{"formula": "Mg2TeBr2", "sg": "R-3m, #166", "xc": "HSE06+D3", "calculated direct gap Eg^dir [eV]": 2.78, "calculated electronic band gap Eg with SOC included [eV]": 1.86, "crystal density [g/cc]": 4.39, "formation energy with respect to competing phases [meV per atom]": 49}
{"formula": "YPtAs", "sg": "P6_3/mmc, #194", "case": "(10-14)-oriented surface", "xc": "r2SCAN+rVV10", "E_surf [J m⁻²]": 1.33}
{"formula": "K3MnO3", "sg": "P2_1/c, #14", "case": "(0 1 1)-oriented surface", "xc": "r2SCAN+U", "E_surf [J m⁻²]": 0.50}
{"formula": "Zr3WN6", "sg": "R3", "xc": "r²SCAN", "crystal density [g/cc]": 7.14, "cohesive energy Ec [eV/atom]": 6.77}
{"formula": "LaGaGe2O7", "sg": "P2_1/c, #14", "xc": "HSE", "magnetization M [μB/atom]": 0.00}
{"formula": "Co3B", "sg": "Pnma, #62", "case": "(1 1 0)-oriented surface", "xc": "r²SCAN", "remark": "on (110), O next to Co, H to B and Co", "ΔE‡_diss(H2O*, r²SCAN) [eV]": 0.99, "Ea(H2O(g) dissociative adsorption, r2SCAN) [eV]": 0.23, "EFS(H2O dissociation, adjacent fragments, r²SCAN) [eV]": -0.60, "transition-state (TS) energy for H2O splitting at the r2SCAN level [eV]": 0.233}
{"formula": "Rb24MgCd7I40", "sg": "I-4m2", "xc": "HSEsol", "calculated electronic band gap Eg with SOC included [eV]": 3.50, "crystal density [g/cc]": 4.21, "formation energy with respect to competing phases [meV per atom]": 16}
{"formula": "Y2CSe", "sg": "P6_3/mmc, #194", "xc": "r2SCAN+rVV10", "crystal density [g/cc]": 5.54, "formation energy with respect to competing phases [meV per atom]": 13, "cohesive energy Ec [eV/atom]": 6.20}
{"formula": "Cu6Sn5", "sg": "C2/c", "case": "(112) surface", "xc": "r²SCAN", "meta-GGA (r2SCAN) adsorption energy for *F [eV]": -0.441}
{"formula": "Ca3Al3N5", "sg": "P-1, #2", "xc": "HSE", "calculated band-gap energy [eV]": 3.82}
{"formula": "Cu2MgGeTe4", "sg": "I-42m", "case": "(101) surface", "xc": "r2SCAN+rVV10", "E_surf [J m⁻²]": 0.54}
{"formula": "InGa15Ge8S8", "sg": "C2, #5", "case": "(2 2 -1)-oriented surface", "xc": "r²SCAN", "E_surf [J m⁻²]": 0.65}
{"formula": "Hf3Cu4Si2", "sg": "P-62m, #189", "xc": "GGA-PBEsol", "formation energy [eV/atom]": -0.54}
{"formula": "TiV3C", "sg": "Pnma", "case": "(001) surface", "xc": "r²SCAN", "vacuum work function [eV]": 3.76}
{"formula": "Hf2S", "sg": "P63/mmc", "xc": "GGA-PBEsol", "magnetization M [μB/atom]": 0.00}
{"formula": "SrLa2Co3O9", "sg": "P-1", "xc": "r²SCAN", "maximum local moment m_max [μB]": 2.70, "Js [T]": 0.48, "min(E_non-FM) − EFM [meV per magnetic atom]": 49}
{"formula": "Sc3TiN4", "sg": "R-3m", "xc": "r2SCAN+rVV10", "V/N [Å³ per atom]": 10.7}
{"formula": "RbInTe2", "sg": "I4/mcm, #140", "xc": "r²SCAN", "shear modulus μ [GPa]": 11, "modulus of elasticity [GPa]": 27}
{"formula": "V-phase Sc2AlSi2", "xc": "r2SCAN+rVV10", "bulk modulus K [GPa]": 109}
{"formula": "Ca3(BO3)2", "sg": "R-3c, #167", "xc": "a search for hops corrected in HSE06 (with a learned potential, which alone relaxed some or all structures)", "Em (Cu_i, lowest-barrier path, HSE06) [eV]": 0.597}
{"formula": "kesterite Cu2BeSnSe4", "xc": "HSE", "magnetization M [μB/atom]": 0.00}
{"formula": "KAgCO3", "sg": "Ibca, #73", "xc": "HSE", "calculated direct gap Eg^dir [eV]": 3.81}
{"formula": "C4S6", "sg": "P2_1/c, #14", "case": "(1 1 0)-oriented surface", "xc": "r2SCAN+rVV10", "E_surf [J m⁻²]": 0.22}
{"formula": "Cu2CdGeSeS3", "sg": "Cm, #8", "xc": "r²SCAN", "formation energy [eV/atom]": -0.49}